According to r2SCAN, La3Ni2Ga3 (C2/m) has a permittivity at 633 nm (ε1) of -2.6 and a permittivity at 633 nm (ε2) of 22.